DFT results

compound	space group	functional	calculated E_g^dir [eV]	calculated band gap in the presence of spin-orbit coupling [eV]
Zr3PoCl7	P1	HSE	1.20	1.11